gallium mononitride (space group P6<sub>3</sub>mc, no. 186), cleavage fracture along a (10-10) sheet of H_i defects, wurtzite structure, 12.09 H per nm² or 2 per primitive cell of the plane, neutral cell, cut between atomic planes 1.84 Å apart, with Ga and N outermost on both sides by HSE06 on r2SCAN geometries (remark: not checked against measurements; the guests shear the closed cell, which makes the changes in the works too low; the guests' form in the crystal is probably only metastable) => relaxed work of separation (both faces together) -0.381 J/m²
iridium monosilicide (space group Pnma, no. 62), brittle cleavage parallel to the (100) crystallographic plane, MnP-type structure, axes b < a < c, cut between atomic planes 0.76 Å apart, with Si outermost on both sides by r²SCAN (remark: not checked against measurements) => relaxed work of separation (both faces together, in the 1×1 cell) 5.53 J/m², rigid work of separation (both faces together, unrelaxed) 5.73 J/m², peak traction (in rigid separation) 44.3 GPa, opening at the peak traction 0.54 Å, rigid work of separation per broken bond 0.91 eV
iridium (space group Fm-3m, no. 225), (111) cleavage through a layer of substitutional Pt on Ir sites, 3.91 Pt per nm² or 1 per 4 primitive cells of the plane, neutral cell, cut between atomic planes 2.22 Å apart by r2SCAN+rVV10 on r2SCAN geometries (remark: not checked against measurements) => relaxed work of separation (both faces together) 5.52 J/m²
copper (space group Fm-3m, no. 225), (100) cleavage through a layer of substitutional Mo on Cu sites, 3.92 Mo per nm² or 1 per 4 primitive cells of the plane, neutral cell, cut between atomic planes 1.79 Å apart by r2SCAN+rVV10 on r2SCAN geometries (remark: not checked against measurements) => relaxed work of separation (both faces together) 4.26 J/m²